When CuP₂ (copper diphosphide) in P2₁/c, No. 14 (uniaxial strain ε = +2.4% along [010]) is calculated with LDA, the electron effective mass is 0.70 m_0.
When a freestanding sheet of GaSe (gallium(II) selenide) is calculated with PBEsol, the electron effective mass is 0.14 m_0.
When Li₂TaNbO₆ in Amm2, No. 38 is calculated with PBEsol (remark: doubtful), the electron effective mass is 2.50 m_0.
When BaSrHfTiO₆ in Pmmm, No. 47 (+2% isotropic strain within the (100) plane) is calculated with r2SCAN, the electron effective mass is 0.75 m_0.
When Cd2PbSSe2 in I-4m2 (on the lattice of Cd2HgSSe2) is calculated with PBE, the electron effective mass is 0.28 m_0.
When θ-aluminium oxide in C2/m, No. 12 (uniaxial strain ε = +1.6% along [010]) is calculated with AM05, the electron effective mass is 0.38 m_0.
We ran LDA on alpha-lead monoxide in P4/nmm, No. 129 (+2.25% isotropic strain within the (001) plane) and found that its electron effective mass is 0.30 m_0.
When AlB₃N₄ in R3m, No. 160 (4.5 GPa) is calculated with LAK, the electron effective mass is 0.48 m_0.
We ran r2SCAN on Lu₂YSc₃O₉ in P3m1, No. 156 (+3% biaxial strain in (0001), no Poisson relaxation) and found that its electron effective mass is 1.44 m_0.
We ran PBEsol on LaLuAl₂O₆ in R32, No. 155 and found that its electron effective mass is 1.62 m_0.
We ran LAK on GaB₄P₅ in Cm, No. 8 and found that its electron effective mass is 0.31 m_0.
When GaPO₄ (gallium orthophosphate) in I4̄, No. 82 is calculated with r2SCAN, the electron effective mass is 0.55 m_0.